First-principles data

- SiMe2(NMe2)2 adsorbed on bare Ir(111), coverage 0.98 per nm², intact: rev-vdW-DF2 (remark: the same calculation in r2SCAN+rVV10 missed its lab check) adsorption energy (negative if bound) -1.63 eV
- CH4 adsorption on Si(100)-2×1 with a single Cl on each atom of every dimer, coverage 0.85 per nm², intact: CCSD(T)-corrected RPA+rSE//r2SCAN+rVV10 (remark: not checked against measurements) adsorption energy (negative if bound) -0.11 eV
- SiMe4 adsorbed on amorphous SiO2 with 4.1 Si-CH3 per nm², coverage 0.69 per nm², intact: HSE06-D3//r2SCAN+rVV10 (remark: not checked against measurements; one small patch, and a learned potential made the glass) adsorption energy (negative if bound) -0.48 eV
- SiH2Cl2 adsorbed on hydroxylated anatase TiO2(001), with 4.7 terminal OH per nm², coverage 0.78 per nm², intact: RPA@PBEsol//r2SCAN+rVV10 (remark: not checked against measurements; partly dissociated, with a bond stretched by over 18%; the real surface's reconstruction is left out) adsorption energy (negative if bound) -0.62 eV